Calculated properties

With RPBE, we obtain for substitutional Ru (Ni site) at the (101) twin boundary of NiSi in the MnP structure (0.99 solute atoms per nm²) (remark: not checked against measurements; a lower structure may exist; the solute's site lies off the boundary plane) a segregation energy relative to the equivalent site in bulk NiSi (negative if bound), most stable site of 0.11 eV.